* Ta2NbGaB4 (space group P3m1, trigonal): DFT (PBEsol) ω_ln 28.5 meV, London magnetic penetration depth of the defect-free crystal 41 nm, clean-limit coherence length 1535 nm, λ × mean-squared phonon energy 845 meV²
* scheelite-type CaMoO4 (space group I41/a): DFT (r2SCAN) high-frequency dielectric constant 3.75, frequency of the lowest-lying optic mode at the zone centre 113 cm-1, highest phonon frequency at Γ with the non-analytical term correction 916 cm-1
* ThIr2 (space group Fd-3m): DFT (r2SCAN) smallest principal plasma frequency 4.13 eV, ω_p (maximum over directions) 4.13 eV, root-mean-square Fermi speed ⟨v_F²⟩^(1/2) 3.35 10⁵ m/s, ρλ 10.4 10⁻¹⁶ Ω m², (ρλ)_min (best transport axis) 10.4 10⁻¹⁶ Ω m², ρ_0λ along the worst transport axis 10.4 10⁻¹⁶ Ω m²
* LiYGe (space group P-62m): DFT (r2SCAN) heat of formation -0.82 eV/atom
* tetragonal bismuth cobaltite (space group P4mm, tetragonal): r2SCAN+U heat of formation -1.27 eV/atom
* Ti2Si (space group I4/mcm, tetragonal): DFT (r2SCAN) total magnetic moment per atom 0.00 μB per atom
* LiBaP (space group P4/nmm, tetragonal): DFT (r2SCAN) volume per atom 24.7 Å^3/atom
* MnCl2 (manganese(II) chloride) (space group P42/mnm, tetragonal): r2SCAN+rVV10 heat of formation -1.66 eV/atom [experiment: MnCl2 (CdI2 type): formation enthalpy = -481 kJ/mol]
* KSnAs3O6 (space group R3, rhombohedral): DFT (r2SCAN) conduction-band density of states effective mass 2.74 mₑ, electron effective mass in the lightest direction 1.04 mₑ, effective electron mass m_n* in the direction of largest mass 1.34 mₑ, CB to CB+1 separation ΔE at the CBM k-point 0.67 eV, hole DOS mass 15.02 mₑ, m_h* along the lightest direction 3.41 mₑ
* PtO2 (platinum dioxide) (space group Pnma, orthorhombic): DFT (r2SCAN) ρ 11.13 g/cm³, energy above the lowest-energy combination of other phases 24 meV per atom, atomisation energy per atom 4.39 eV/atom [experiment: PtO2 (phase not stated): density = 10200 kg/m³ (298 K)]
* LaBiO2Cl2 (space group P4/nmm, tetragonal): hybrid DFT (HSE06) calculated band-gap energy 3.34 eV
* PbTiS3 (space group Pnma, orthorhombic): DFT (r2SCAN) volume per atom 22.1 Å^3/atom
* YbTh(PO4)2 (space group Pc): DFT (r2SCAN) shear modulus μ 56 GPa, modulus of elasticity in tension 145 GPa
* SnB2O3F2 (space group P31m): r2SCAN+rVV10 (remark: without LO-TO splitting) highest phonon wavenumber at q = 0 (without LO–TO splitting) 1021 cm-1
* ordered Ba0.5Sr0.5Cd (space group Fm-3m, cubic): DFT (PBE) ρ 5.15 g/cm³, energy above the lowest-energy combination of other phases 3 meV per atom, atomisation energy per atom 1.58 eV/atom, total DOS at the Fermi energy 0.74 per eV per atom
* antiperovskite Mg3BiN, temperature: 300: r2SCAN+rVV10 phonon thermal conductivity κ_ph in the direction where it is highest, from the Boltzmann equation with r2SCAN at 300 K 6.97 W m-1 K-1, isotopically pure average lattice thermal conductivity at 300 K (r2SCAN, BTE) 7.11 W m-1 K-1, relative weight of four-phonon processes in the scattering of heat-conducting phonons at 300 K (r2SCAN Boltzmann transport) 6 %, phonon mean free path at which the normalized cumulative κ_L reaches 0.5 (BTE with r2SCAN, T = 300 K) 32.2 nm
* Cs2TeSeS (space group Cm): r2SCAN+rVV10 heat of formation -1.01 eV/atom
* LiCa3N (space group Pm-3m, cubic): DFT (r2SCAN) r2SCAN resistivity of a square wire of width 8 nm at 300 K 28.6 micro-ohm cm
* AlPO4 (aluminum phosphate) (space group P21, monoclinic): at 0 K, r2SCAN largest linear electro-optic coefficient at constant strain 0.32 pm/V, maximum ratio of clamped n³r to the dielectric constant in the field direction 0.26 pm/V, clamped (n³r)_max 1.0 pm/V
* CaGeI4 (space group P21/m): r2SCAN+rVV10 total magnetic moment per atom 0.00 μB per atom
* CdIn4Br6 (space group R32, rhombohedral): r2SCAN+rVV10 heat of formation -0.72 eV/atom
* CuTe (copper monotelluride) (space group P63/mmc, hexagonal): DFT (r2SCAN) calculated band-gap energy 0.00 eV
* CsSrBiO3 (space group P-3m1, trigonal), temperature: 300: DFT (r2SCAN) phonon thermal conductivity κ_ph in the direction where it is highest, from the Boltzmann equation with r2SCAN at 300 K 2.72 W m-1 K-1, isotopically pure average lattice thermal conductivity at 300 K (r2SCAN, BTE) 2.29 W m-1 K-1, relative weight of four-phonon processes in the scattering of heat-conducting phonons at 300 K (r2SCAN Boltzmann transport) 10 %, phonon mean free path at which the normalized cumulative κ_L reaches 0.5 (BTE with r2SCAN, T = 300 K) 24.0 nm
* RbSb3O4Cl2 (space group Amm2, orthorhombic): DFT (r2SCAN) heat of formation -1.48 eV/atom